Calculated properties

[r2SCAN meta-GGA] LiVTe2 [P-6m2]: electronic density of states near the Fermi level (within about 0.4 eV) = 0.596 states/eV per atom, energy relative to the ordered P63/mmc structure = 123.4 meV/atom
[SCAN+rVV10] orthorhombic Ni₂Si, +2% strain along [010], no Poisson relaxation: electronic density of states near the Fermi level (within about 0.4 eV) = 0.406 states/eV per atom
[DFT (PBEsol)] FeCo₄Mn₈ [C2/m, no. 12], under 8 GPa pressure (remark: doubtful: the average over energy may be far from the value at the Fermi level itself, and can even change the other way): electronic density of states near the Fermi level (within about 0.4 eV) = 1.286 states/eV per atom
[optB88-vdW] Ti₂Ta₂SSe₇ [P3m1, no. 156]: electronic density of states near the Fermi level (within about 0.4 eV) = 0.439 states/eV per atom